Calculated properties

With r²SCAN+U, we obtain for Ir<sub>8</sub>FeNi<sub>7</sub>La<sub>16</sub>O<sub>48</sub> [P-1] a bulk modulus B<sub>0</sub> of 173 GPa.

Calculations on the (332) surface of Nd3Se4 [I-43d] with r²SCAN+rVV10 yield a γ<sub>surf</sub> of 0.8 J/m2.

With DFT-HSE06, we obtain for CuLuO<sub>2</sub> [R-3m] a mean atomic volume of 15 Å^3/atom.

Calculations on Zn<sub>3</sub>Rh<sub>4</sub>Sb [I4/mmm] with DFT-r2SCAN yield a mean atomic volume of 14 Å^3/atom.